aqueous-phase reaction between HF and HfF3(NH2) forming NH3 and HfF4, undissociated molecules at 1 mol/L in pure water, no explicit solvent by ωB97M-V/C-PCM//B3LYP-D4 (remark: checked against only a few measurements) -> ΔrG(25 °C) -102.1 kJ/mol
aqueous-phase reaction between H2O2 and Ge(OH)(GeH3)2(OGeH3) forming Ge(OH)(OOH)(GeH3)2 and GeH3(OH), undissociated molecules at 1 mol/L in pure water, no explicit solvent by LC-ωPBE-D3(BJ)/SMD//B3LYP-D4 (remark: checked against only a few measurements) -> ΔrG(25 °C) 5.9 kJ/mol
solution-phase reaction HF + Ga(OH)2(NHGaF(OH)(H2O))(H2O) → Ga(OH)2(NH2)(H2O) + GaF2(OH)(H2O) (H2O solvent), undissociated molecules at 1 mol/L in pure water, no explicit solvent by DLPNO-CCSD(T)/CBS//B3LYP-D4 plus ωB97M-V/SMD solvation (remark: checked against only a few measurements; the continuum hydrates HF too weakly) -> ΔrG(25 °C) -38.4 kJ/mol
aqueous reaction H3PO4 + Zn(OH)(SeH)(H2O)2 → Zn(OH)(OP(O)(OH)2)(H2O)2 + SeH2, undissociated molecules at 1 mol/L in pure water, no explicit solvent by LC-ωPBE-D3(BJ)/SMD//B3LYP-D4 (remark: checked against only a few measurements) -> ΔrG(25 °C) -11.6 kJ/mol
the aqueous reaction S(O)2(OH)(OOH) + H16O2Si10 (SMILES O[Si]1(O)[SiH]2[SiH2][SiH]3[SiH2][SiH]([SiH2]2)[SiH2][SiH]1[SiH2]3) → H2SO4 + H16O3Si10 (SMILES O[Si]1(O)O[SiH]2[SiH2][SiH]3[SiH2][SiH]([SiH2]2)[SiH2][SiH]1[SiH2]3), undissociated molecules at 1 mol/L in pure water, no explicit solvent by DLPNO-CCSD(T)/CBS//B3LYP-D4 plus ωB97M-V/SMD solvation (remark: checked against only a few measurements) -> ΔrG(25 °C) -542.3 kJ/mol
aqueous-phase reaction between SiHF(SiH3)2 and NH2OH forming SiHF(ONH2)(SiH3) and SiH4, undissociated molecules at 1 mol/L in pure water, no explicit solvent by ωB97M-V/SMD//B3LYP-D4 (remark: checked against only a few measurements) -> ΔrG(25 °C) -101.9 kJ/mol, ΔrE (electronic) -100.1 kJ/mol
aqueous-phase reaction between SiHF2(SiH3) and NH2OH forming SiF2(ONH2)(SiH3) and H2, undissociated molecules at 1 mol/L in pure water, no explicit solvent by PBE0-D3(BJ)/SMD//B3LYP-D4 (remark: checked against only a few measurements) -> ΔrG(25 °C) -70.0 kJ/mol
the aqueous reaction HCl + Al(OH)2(PH2)(H2O) → PH3 + AlCl(OH)2(H2O), undissociated molecules at 1 mol/L in pure water, no explicit solvent by DLPNO-CCSD(T)/CBS//B3LYP-D4 plus ωB97M-V/SMD solvation (remark: checked against only a few measurements) -> ΔrG(25 °C) -131.0 kJ/mol
aqueous-phase reaction between HCl and Si(OH)3(OIn(OH)2(H2O)) producing Si(OH)4 and InCl(OH)2(H2O), undissociated molecules at 1 mol/L in pure water, no explicit solvent by r2SCAN-D4/SMD//B3LYP-D4 (remark: checked against only a few measurements) -> ΔrG(25 °C) -77.4 kJ/mol
the aqueous reaction NH2OH + SiH(OH)2(SiH3) → SiH(OH)2(ONH2) + SiH4, undissociated molecules at 1 mol/L in pure water, no explicit solvent by r2SCAN-D4/SMD//B3LYP-D4 (remark: checked against only a few measurements) -> ΔrG(25 °C) -114.6 kJ/mol
aqueous reaction step H3PO4 + Ti(OH)3(OTiF2(OH)) → TiF2(OH)(OP(O)(OH)2) + Ti(OH)4, undissociated molecules at 1 mol/L in pure water, no explicit solvent by ωB97M-V/C-PCM//B3LYP-D4 (remark: checked against only a few measurements) -> ΔrG(25 °C) 18.7 kJ/mol
formation of SiF(OH)2(OP(O)(OH)2) and CH4 from SiF(OH)2(CH3) and H3PO4 in water, undissociated molecules at 1 mol/L in pure water, no explicit solvent by DLPNO-CCSD(T)/CBS//B3LYP-D4 plus ωB97M-V/SMD solvation (remark: checked against only a few measurements) -> ΔrG(25 °C) -84.2 kJ/mol
aqueous-phase reaction between SiF(SiH3)3 and NH2OH forming SiF(ONH2)(SiH3)2 and SiH4, undissociated molecules at 1 mol/L in pure water, no explicit solvent by ωB97M-V/C-PCM//B3LYP-D4 (remark: checked against only a few measurements) -> ΔrG(25 °C) -94.2 kJ/mol
aqueous-phase reaction between H2O and Sn(OH)3(OSnF2(OH)) producing SnF2(OH)2 and Sn(OH)4, undissociated molecules at 1 mol/L in pure water, no explicit solvent by ωB97M-V/SMD//B3LYP-D4 (remark: checked against only a few measurements) -> ΔrG(25 °C) -14.3 kJ/mol, ΔrE (electronic) 19.0 kJ/mol
solution-phase reaction H2O2 + Ga(OH)2(NHGaCl2(H2O))(H2O) → GaCl2(OOH)(H2O) + Ga(OH)2(NH2)(H2O) (H2O solvent), undissociated molecules at 1 mol/L in pure water, no explicit solvent by LC-ωPBE-D3(BJ)/SMD//B3LYP-D4 (remark: checked against only a few measurements) -> ΔrG(25 °C) 18.4 kJ/mol